According to r2SCAN+rVV10, a shorted capacitor of wurtzite AlN (0001) between Ti-ended TiN(111) electrodes (8 cation planes thick, rock-salt TiN strained to fit the film, abrupt single-domain model, with 1/3 N removed for each outermost cation at its top interface, polarized toward the top interface, at the interface that the polarization points toward) (remark: not checked against measurements; the film reconstructed here) has a film–electrode spacing, measured from the outermost cations to the first electrode plane of 2.22 Å, a buckling of the first electrode layer of 0.01 Å, an areal Bader charge density of the nearer half of the electrode of 4.95 e/nm², an average net Bader charge of the outermost N in the film of -2.42 e and a largest outward offset of the film's N from its terminal cation layer of -0.69 Å.
According to r2SCAN+rVV10, a shorted capacitor of polar (Pca21) Hf0.5Zr0.5O2 (001) between RuAl(110) electrodes (8 cation planes thick, ordered alloy, CsCl-type RuAl strained to fit the film, abrupt single-domain model, polarization counted from cubic fluorite, with 1/2 O added and 1/2 H added for each outermost cation at its top interface, polarized toward the top interface, at the interface that the polarization points toward) (remark: not checked against measurements) has a film–electrode spacing, measured from the outermost cations to the first electrode plane of 2.67 Å, a buckling of the first electrode layer of 0.31 Å, an areal Bader charge density of the nearer half of the electrode of 5.43 e/nm², an average net Bader charge of the outermost H in the film of -0.43 e, an average net Bader charge of the outermost O in the film of -1.35 e and a largest outward offset of the film's H from its terminal cation layer of 1.33 Å.
At the r2SCAN+rVV10 level, a metal-ferroelectric-metal stack of (111)-oriented Pca2_1 Hf0.5Zr0.5O2 and Ir(111) electrodes at zero bias (6 cation planes thick, ordered alloy, fcc Ir strained to fit the film, abrupt single-domain model, polarization counted from cubic fluorite, with 1/2 N added for each outermost cation at its top interface, polarized away from the top interface, at the interface that the polarization points toward) (remark: not checked against measurements) shows a film–electrode spacing, measured from the outermost cations to the first electrode plane of 2.80 Å, a buckling of the first electrode layer of 0.19 Å, an areal Bader charge density of the nearer half of the electrode of -1.08 e/nm², an average net Bader charge of the outermost O in the film of -1.24 e and a largest outward offset of the film's O from its terminal cation layer of 0.80 Å.
According to r2SCAN+rVV10, a short-circuited Rh(110)/ZrO2(001)/Rh(110) capacitor with a monoclinic (P21/c) film (8 cation planes thick, clamped to the polar phase's lattice, twofold axis a along the polar phase's long axis, fcc Rh strained to fit the film, abrupt single-domain model, at the narrower of its two interfaces) (remark: not checked against measurements) has a film–electrode spacing, measured from the outermost cations to the first electrode plane of 2.60 Å, a buckling of the first electrode layer of 0.19 Å, an areal Bader charge density of the nearer half of the electrode of 0.08 e/nm², an average net Bader charge of the outermost O in the film of -1.20 e and a largest outward offset of the film's O from its terminal cation layer of 1.17 Å.
At the r2SCAN+rVV10 level, the short-circuited Cu/PbTiO3/Cu heterostructure (tetragonal P4mm film, all layers (001)-oriented) (16 cation planes thick, ending in TiO2 below and PbO above, fcc Cu strained to fit the film, abrupt single-domain model, polarized toward the top interface, reached by spontaneous reversal from the opposite polarity, at the interface that the polarization points away from) (remark: not checked against measurements; the electrode is strained by up to 8.7%; the film reconstructed here) shows a film–electrode spacing, measured from the outermost cations to the first electrode plane of 2.25 Å, a buckling of the first electrode layer of 0.00 Å, an areal Bader charge density of the nearer half of the electrode of 2.82 e/nm², an average net Bader charge of the outermost O in the film of -1.21 e and a largest outward offset of the film's O from its terminal cation layer of 0.33 Å.
According to r2SCAN+rVV10, a short-circuited asymmetric capacitor of tetragonal PbTiO3 (001) (P4mm) on SrRuO3(001) with SrO termination, topped by Ir(001) (17 cation planes thick, ending in TiO2, cubic perovskite SrRuO3 and fcc Ir strained to fit the film, abrupt single-domain model, polarized away from the top interface, at the interface that the polarization points away from) (remark: not checked against measurements) has a film–electrode spacing, measured from the outermost cations to the first electrode plane of 2.28 Å, a buckling of the first electrode layer of 0.00 Å, an areal Bader charge density of the nearer half of the electrode of 1.83 e/nm², an average net Bader charge of the outermost O in the film of -1.11 e and a largest outward offset of the film's O from its terminal cation layer of 0.24 Å.
According to r2SCAN+rVV10, a shorted capacitor of polar (Pca21) Hf0.5Zr0.5O2 (111) between Rh(111) electrodes (6 cation planes thick, ordered alloy, fcc Rh strained to fit the film, abrupt single-domain model, polarization counted from cubic fluorite, with 1/2 O removed and 1/2 F added for each outermost cation at its top interface, polarized toward the top interface, at the interface that the polarization points toward) (remark: not checked against measurements) has a film–electrode spacing, measured from the outermost cations to the first electrode plane of 2.62 Å, a buckling of the first electrode layer of 0.21 Å, an areal Bader charge density of the nearer half of the electrode of -2.78 e/nm², an average net Bader charge of the outermost F in the film of -0.81 e, an average net Bader charge of the outermost O in the film of -1.22 e and a largest outward offset of the film's F from its terminal cation layer of 0.20 Å.